Computed values

formula	space group	case	method	remark	formation energy [eV]
Ti8AlC4	C2/m	neutral hydrogen in an interstitial position, pure-element reservoirs, 26-atom supercell	PBEsol	doubtful: it relaxed to a cell whose proportions differ from the given one's by over 8%	-0.67
Tl2Cu2ZrS4	C2/m	neutral sulfur-site vacancy (3-fold site), pure-element reservoirs, 27-atom supercell	vdW-DF3-opt1	doubtful: it includes the strain energy of another functional's geometry	3.32
Ca2NI	P6_3/mmc	neutral iodine-site vacancy, pure-element reservoirs, 32-atom supercell	HSE06	doubtful: it includes the strain energy of another functional's geometry	3.23
K2TiWN4	I-4	neutral copper in an interstitial position, pure-element reservoirs, 40-atom supercell	r2SCAN	-	2.72
Nb5Ga2Sb	I4/mcm	neutral antimony-site vacancy, pure-element reservoirs, 32-atom supercell	r2SCAN	-	5.06
Mo6IrCu	Pm-3	neutral iridium-site vacancy, pure-element reservoirs, 32-atom supercell	PET-OMat-S (machine-learned potential)	-	4.13
PtPd5As	P4/mmm	neutral Pd vacancy (11-fold site), 28-atom cell, from the pure elements	r2SCAN	-	1.11
ScZrS	P4/nmm	neutral scandium on the sulfur site, pure-element reservoirs, 24-atom supercell	r2SCAN	-	5.66
Sc3Pd12Sn	P4/mmm	neutral palladium-site vacancy (site 2 of 5), pure-element reservoirs, 32-atom supercell	r2SCAN+D3(BJ)-ATM	-	1.21
Ti4As3	I-43d	neutral titanium self-interstitial, arsenic-rich, 28 atoms/cell	PBEsol	-	4.97
Pt7Sn	Fm-3m	neutral platinum on the tin site, platinum-rich, 32 atoms/cell	HSE06	doubtful: it includes the strain energy of another functional's geometry	0.22
SnZrGe2O7	C2	neutral tin self-interstitial, pure-element reservoirs, 33-atom supercell	r2SCAN+D3(BJ)	-	3.68
TiPd6Ni	P4/mmm	neutral nickel-site vacancy, pure-element reservoirs, 32-atom supercell	PBEsol	doubtful	0.94
Zr3NbS8	R-3m	neutral sulfur-site vacancy (next to 3 Zr), pure-element reservoirs, 24-atom supercell	PET-OMat-S (machine-learned potential)	doubtful: it includes the strain energy of another functional's geometry	3.19
GeSi2	I4_1/amd	neutral germanium-site vacancy, germanium-rich, 30 atoms/cell	r2SCAN	-	4.00
Zr4VC2N3	Imm2	neutral carbon-site vacancy (site 1 of 2), pure-element reservoirs, 30-atom supercell	PBEsol	-	0.60
ScPbIO6	P312	neutral scandium self-interstitial, pure-element reservoirs, 27-atom supercell	optB88-vdW	doubtful: it includes the strain energy of another functional's geometry	-8.32
MnCoGa2	P4/mmm	neutral Mn vacancy, 32-atom cell, from the pure elements	PBEsol	-	0.67
CdAl4P4Se	R3m	neutral aluminum self-interstitial, pure-element reservoirs, 40-atom supercell	SOGGA	-	2.84
La4Zr3O12	R-3	neutral La-on-Zr antisite (site 2 of 2), 38-atom cell, from the pure elements	BLYP	doubtful: it includes the strain energy of another functional's geometry	4.18
Mg7In	C2/m	neutral nitrogen in an interstitial position, magnesium-rich, 32 atoms/cell	r2SCAN	-	-0.78
ScGeNbO6	P4_2nm	neutral oxygen-site vacancy (site 3 of 3), pure-element reservoirs, 36-atom supercell	BEEF-vdW	doubtful: it includes the strain energy of another functional's geometry	4.25
ScInAlN3	C2/c	neutral aluminum on the indium site, pure-element reservoirs, 36-atom supercell	PET-MAD-S 1.6 (machine-learned potential)	-	-2.84
Ti3TaAl2N2	P3m1	neutral aluminum-site vacancy (next to 6 Al and 6 Ti), pure-element reservoirs, 32-atom supercell	PET-OMat-S (machine-learned potential)	-	2.79
NbWAlC	P-3m1	neutral carbon-site vacancy (next to 6 W), pure-element reservoirs, 32-atom supercell	HSE06	doubtful: it includes the strain energy of another functional's geometry	-0.46
Li2PdSb	F-43m	neutral antimony-site vacancy, pure-element reservoirs, 32-atom supercell	HSE06	doubtful: it includes the strain energy of another functional's geometry	2.42
NbMoN2	Pmma	neutral nitrogen-site vacancy (next to 2 Mo and 4 Nb), pure-element reservoirs, 32-atom supercell	PET-OMAD-S (machine-learned potential)	-	2.79
Th3Sb4	I-43d	neutral thorium-site vacancy, antimony-rich, 28 atoms/cell	OFR2	doubtful	1.88
Hf2Zr4TiN7	Cm	neutral nitrogen-site vacancy (site 4 of 7), pure-element reservoirs, 42-atom supercell	PET-OMat-S (machine-learned potential)	-	2.87
Ti3Ta4NbC4	P3m1	neutral niobium-site vacancy, pure-element reservoirs, 48-atom supercell	HSE06	doubtful: it includes the strain energy of another functional's geometry	5.55
AgCu8In3	Cm	neutral In vacancy (next to 1 Ag, 12 Cu and 3 In), 36-atom cell, from the pure elements	PET-OMat-S (machine-learned potential)	-	1.19
InGa6AlSb8	P1	neutral gallium-site vacancy (site 1 of 6), pure-element reservoirs, 32-atom supercell	r2SCAN+rVV10	doubtful: it includes the strain energy of another functional's geometry	2.30